Simulation summary

| compound | space group | method | ΔH_f [eV/atom] |
|---|---|---|---|
| C₅H₁₂ClNO | P2₁/c | r2SCAN+rVV10 | -0.32 |
| Ti₁₂Nb₆Ir | R-3 | DFT (r2SCAN) | -0.02 |
| ScPtGaGe | Cmc21 | DFT (r2SCAN) | -0.84 |
| YNiCu | Pmma | DFT (r2SCAN) | -0.28 |